{"compound": "BN", "space_group": "F-43m", "system": "Mn on B's site, charge 0, spin 2, about D2d symmetry, nucleus: B with 4 N at 1.56 Å, 3.62 Å from the atom with the most spin, mean of 6 alike", "method": "r²SCAN on HSE06 geometries", "remark": "the ground state is unsure; in a test radical the isotropic part was over 25% off the all-electron value", "isotropic ¹¹B hyperfine coupling a [MHz]": 0.02, "axial ¹¹B hyperfine coupling b (A∥ = a + 2b) [MHz]": 0.54}